LiYTeSe in C2/m was studied in DFT-HSE06, where its magnetic moment equals 0.00 μ_B/atom. Within DFT-r2SCAN, U11N9 in C2/m, #12 is found to have an atomic volume of 15.5 Å³ per atom.